NH2/NH-terminated β-Si3N4(0001) (6.0 NH2 nm⁻², 6.0 NH nm⁻²), band of the Mo-C stretch of C bonded to Mo and O (mixed with the torsion of NH2 bonded to Si; the lower in wavenumber of 2 such; one mode per cell) at the reacting site after the step Mo(CO)6 → Mo(CO)5* + CO, cell covering 1.5 square nanometres
functional: PBEsol
remark: such values missed their lab check in r2SCAN+rVV10; the product may have lower forms; less sure, as it couples to atoms that were held
harmonic wavenumber: 433 cm-1

wurtzite GaN (P63mc), P on N's site next to interstitial Ga, charge +3, Cs symmetry, local vibrational mode: the 3rd highest of 3, in a phonon gap
functional: PBEsol at r2SCAN's lattice
remark: its lab check passed, but had no case like this
harmonic wavenumber: 398 cm-1

Cu2O (Pn-3m), Zn on Cu's site next to interstitial H, charge 0, C1 but nearly Cs symmetry, local vibrational mode: the 2nd highest of 3
functional: r²SCAN
remark: the structure may be metastable in r2SCAN
harmonic wavenumber: 773 cm-1

zinc-blende GaP, O–Cd defect pair (OP–CdGa), charge 0, C3v symmetry, local vibrational mode: the only one, in a phonon gap
functional: HSE06 at r2SCAN's lattice
remark: its lab check passed, but had no case like this
harmonic wavenumber (64-site cell, one k-point): 301 cm-1

adsorbate-free Si0.25Ge0.75(001)-2×1, gain peak (mostly the antisymmetric C-H stretch of CH3 bonded to Si) in the infrared difference spectrum (after less before, reacting groups only, field normal to the surface, 20 cm-1 line width) of the step SiH3CH3(g) → SiH2CH3* + H* (at the two atoms of one dimer (bare Si and bare Si)), cell covering 2.5 square nanometres
functional: r2SCAN+rVV10
remark: the product may have lower forms
harmonic wavenumber: 3098 cm-1

clean Mo(110) surface, band of the antisymmetric deformation of CH3 bonded to Mo and Si (the higher in wavenumber of 2 such; 2 modes per cell) at the reacting site after the step SiHMe3 → SiMe3* + H*, cell covering 1.1 square nanometres
functional: rev-vdW-DF2
remark: such values missed their lab check in r2SCAN+rVV10; the product may have lower forms
harmonic wavenumber (intensity-weighted mean): 1412 cm-1

hydroxylated α-Al2O3(0001) surface with 15.3 bridging OH groups per nm², band of the O-H stretch of weakly hydrogen-bonded OH bonded to two Al and Mo (one mode per cell) at the reacting site before the step O-H* + (O)2MoF4* → (O)3MoF3* + HF (earlier: MoF6 binds at O-H and loses F as HF, then the grafted group loses F as HF to another O-H), cell covering 1.4 square nanometres
functional: r2SCAN+rVV10
remark: such values missed their lab check in r2SCAN+rVV10
harmonic wavenumber: 3769 cm-1
harmonic wavenumber with D in place of H: 2745 cm-1

a-SiO2 (4.1 OH/nm²), band of the Si-O stretch of O bonded to Hf and Si (the lower in wavenumber of 2 such; one mode per cell) at the reacting site after the step (O)2Hf(NEtMe)2* + H2O → (O)2Hf(NEtMe)(OH)* + HNEtMe (earlier: Hf(NEtMe)4 binds at O-H and loses NEtMe as HNEtMe, then the grafted group loses NEtMe as HNEtMe to another O-H), cell covering 1.5 square nanometres
functional: rev-vdW-DF2
remark: such values missed their lab check in r2SCAN+rVV10; one small patch, and a learned potential made the glass; the product may have lower forms
harmonic wavenumber: 959 cm-1

Ge(100)-(2×1)-H phase with all dimers doubly occupied as H–Ge–Ge–H, band of the antisymmetric Si-C stretch of CH3 bonded to Si (mixed with the rock of CH3 bonded to Si; 2 modes per cell) at the reacting site after the step Ge-H* + SiMe3(NMe2) → Ge-SiMe3* + HNMe2, cell covering 1.3 square nanometres
functional: r2SCAN+rVV10
remark: the product may have lower forms
harmonic wavenumber (intensity-weighted mean): 696 cm-1
harmonic wavenumber with D in place of H: 546 cm-1

Si0.5Ge0.5(100) with every dimer's Si capped by OH and its Ge by H, the OH groups on alternate sides of the row, band of the C-H stretch of CH3 bonded to N (one mode per cell) at the reacting site after the step O-H* + Hf(NMe2)4 → O-Hf(NMe2)3* + HNMe2, cell covering 1.2 square nanometres
functional: PBEsol
remark: one random arrangement of the alloy; the product may have lower forms
harmonic wavenumber: 2908 cm-1

ordered Hf0.5Zr0.5O2 (Pc), H–Ti defect pair (H_i–Ti_Hf), polar orthorhombic phase, Hf and Zr in alternate (001) planes, charge 0, C1 symmetry, local vibrational mode: the 2nd highest of 3, a bend or wag of H across its bond to O
functional: r²SCAN
harmonic wavenumber: 898 cm-1
harmonic wavenumber (¹⁸O in place of ¹⁶O at an O 0.97 Å from the defect's H): 897 cm-1

wurtzite AlN (P63mc), H–C defect pair (H_i–C_N), charge +4, C1 symmetry, local vibrational mode: the highest of 4, mainly a stretch of C-H
functional: r²SCAN
remark: the structure may be metastable in r2SCAN
harmonic wavenumber: 3180 cm-1
harmonic wavenumber (D in place of the defect's H): 2333 cm-1
harmonic wavenumber (¹³C in place of ¹²C at the defect's C): 3171 cm-1

clean W(110) surface, band of the antisymmetric Mo-Cl stretch of Cl bonded to Mo and W (one mode per cell) at the reacting site after the step MoCl5 → MoCl4* + Cl*, cell covering 1.1 square nanometres
functional: PBEsol
remark: such values missed their lab check in r2SCAN+rVV10; the product may have lower forms
harmonic wavenumber: 312 cm-1

HfO2 (Pca21), C on O's site, charge +1, at a 4-fold site of O, C1 symmetry, local vibrational mode: the only one, mainly a stretch of O-C
functional: RPBE at r2SCAN's lattice
remark: its lab check passed, but had no case like this
harmonic wavenumber: 895 cm-1

rock-salt MgO, N–Ga defect pair (NO–GaMg), charge 0, C4v symmetry, local vibrational mode: the only one, mainly a stretch of Ga-N
functional: r²SCAN
remark: its lab check passed, but had no case like this; may lie within the host's longitudinal optical band
harmonic wavenumber: 719 cm-1

mixed adlayer of H2S, SH and H on sphalerite-structure ZnS(110), formed by adsorbing one molecule per top-layer Zn and dissociating a third of the molecules, gain peak (mostly the antisymmetric S-H stretch of hydrogen-bonded SH2 bonded to Zn) in the infrared difference spectrum (after less before, reacting groups only, field normal to the surface, 20 cm-1 line width) of the step S-H* + MoO2Cl2 → S-MoO2Cl* + HCl, cell covering 1.2 square nanometres
functional: r2SCAN+rVV10
remark: the product may have lower forms
harmonic wavenumber: 2323 cm-1